Calculated properties

Crystal  Space group  Theory  Result
AuPtLaSi2  P4/nmm  r2SCAN  V_zz(Pt) -2.51 ×10²¹ V/m²; asymmetry parameter of the electric field gradient at Pt 0.00
Cd3Hg3P2Cl6  P-3m1  r²SCAN+rVV10  V_zz(Hg) -79.0 ×10²¹ V/m²; asymmetry parameter of the electric field gradient at Hg 0.11; modulus of the mercury nuclear quadrupole coupling e²Qq/h 739 MHz; highest Hg NQR frequency 370 MHz
EuAu2Si2  I4/mmm  r2SCAN  V_zz(Eu) 0.44 ×10²¹ V/m²; modulus of the europium nuclear quadrupole coupling e²Qq/h 9.58 MHz; highest Eu NQR frequency 2.84 MHz; V_zz(Au) -8.68 ×10²¹ V/m²; asymmetry parameter of the electric field gradient at Au 0.01
BaAu4In2  I4/mmm  r2SCAN  V_zz(Au) 7.10 ×10²¹ V/m²; asymmetry parameter of the electric field gradient at Au 0.91
CoAgLiF6  C2/c  r²SCAN+U  V_zz(Li) -0.08 ×10²¹ V/m²; asymmetry parameter of the electric field gradient at Li 0.37; modulus of the lithium nuclear quadrupole coupling e²Qq/h 0.078 MHz; highest Li NQR frequency 0.040 MHz; V_zz(Ag) -20.1 ×10²¹ V/m²; asymmetry parameter of the electric field gradient at Ag 0.22
Sr2PtAl3  P63/mmc  r2SCAN  V_zz(Pt) -4.44 ×10²¹ V/m²; asymmetry parameter of the electric field gradient at Pt 0.00
Hf2FeCo2IrAl2  P-4m2  r2SCAN  V_zz(Hf) 5.74 ×10²¹ V/m²; modulus of the hafnium nuclear quadrupole coupling e²Qq/h 467 MHz; highest Hf NQR frequency 93.7 MHz
OsPu3Rb2O12  P-1  r²SCAN+U  V_zz(Os) 14.0 ×10²¹ V/m²; asymmetry parameter of the electric field gradient at Os 0.35
PtRh2Mg3GdLa2  Amm2  r2SCAN  V_zz(La) 3.09 ×10²¹ V/m²; asymmetry parameter of the electric field gradient at Gd 0.11
PtNiFeMo  I-4m2  r2SCAN  V_zz(Mo) 2.90 ×10²¹ V/m²; modulus of the molybdenum nuclear quadrupole coupling e²Qq/h 1.54 MHz; highest Mo NQR frequency 0.463 MHz
HgRbCsF6  P3m1  r2SCAN  V_zz(Hg) 4.57 ×10²¹ V/m²; asymmetry parameter of the electric field gradient at Hg 0.01; modulus of the mercury nuclear quadrupole coupling e²Qq/h 42.8 MHz; highest Hg NQR frequency 21.4 MHz
Au3PtZr4  Cm  r2SCAN  V_zz(Pt) -6.38 ×10²¹ V/m²; asymmetry parameter of the electric field gradient at Pt 0.54
Au2AgSc  Pmmn  r2SCAN  V_zz(Au) 3.65 ×10²¹ V/m²; asymmetry parameter of the electric field gradient at Au 0.17; modulus of the gold nuclear quadrupole coupling e²Qq/h 48.2 MHz; highest Au NQR frequency 24.2 MHz
Pt15MoMg4  P4/mmm  r2SCAN  V_zz(Mo) 0.83 ×10²¹ V/m²; modulus of the molybdenum nuclear quadrupole coupling e²Qq/h 0.441 MHz; highest Mo NQR frequency 0.132 MHz
AuNiYSi2  I-4m2  r2SCAN  V_zz(Au) -2.75 ×10²¹ V/m²; asymmetry parameter of the electric field gradient at Au 0.00; modulus of the gold nuclear quadrupole coupling e²Qq/h 36.4 MHz; highest Au NQR frequency 18.2 MHz; V_zz(Si) -0.94 ×10²¹ V/m²
Ba2MgPt2  Ibam  r2SCAN  V_zz(Pt) -15.5 ×10²¹ V/m²; asymmetry parameter of the electric field gradient at Pt 0.90